formula & symmetry & system & functional & remark & result \\
\hline
InMnGaF₆ & P312 & +1.5% biaxial strain in the (0001) plane & GW (G0W0 from r2SCAN) & - & computed energy gap 6.2 eV \\
Lu₄S₂TeSeH₄ & C2/m & - & PBEsol & - & formation energy per atom -1.4 eV atom⁻¹ \\
Na₃HCl₂ & P3̄m1 & - & PBEsol & - & compression modulus 24 GPa \\
TiMoS₃Se & Cm & - & MN15-L & - & electronic DOS in a window of about ±0.2 eV centered on the Fermi energy 0.530 states/eV per atom \\
Sr₃Ga₂As₄ & C2/c & - & HISS & - & volume 27 Å3/atom \\
Mg2SeTe & I-42d & +2.4% biaxial strain in the (001) plane, other dimensions held & r²SCAN & - & average nearest-neighbor distance 2.683 angstrom; smallest first-neighbour distance of selenium 2.634 angstrom; maximum first-shell bond length around selenium 2.634 angstrom \\
CoIrNi4Cu2 & I4/mmm & - & HSE06 & - & volume 12 Å3/atom \\
ordered Mg₀.₂₅Cd₀.₇₅S & C2/m & on the lattice of MgCd3Se4 & PET-OMat-S (machine-learned potential) & - & lowest zone-center optical phonon frequency (negative if imaginary) -58.90 cm⁻¹ \\
Ti₂WPd₃Ge₃ & Amm2 & - & PET-OMAD-S (machine-learned potential) & without LO-TO splitting & maximum zone-center phonon frequency (no LO-TO splitting) 275 cm⁻¹ \\
Co₃Ag₂Ni₃ & P3m1 & - & LDA & doubtful: it includes the strain energy of another functional's geometry & formation energy per atom 0.2 eV atom⁻¹ \\
CuZnScSe3 & Cm & - & MS2 & doubtful: it includes the strain energy of another functional's geometry & formation energy per atom -0.8 eV atom⁻¹ \\
Al₃GaS₄Te₂ & Cm & - & HISS & - & computed direct gap E_g,dir 1.276 eV \\